Calculated properties

fcc Cu Σ7 (111) twist boundary with H, interstitial site, solute coverage 2.58 atoms/nm² / r2SCAN meta-GGA (remark: the solute changed the boundary's structure) / min. H-Cu interatomic distance, d_min: 1.87 Å / Bader charge of the H solute: -0.28 e / normal expansion relative to the clean grain boundary: 0.03 Å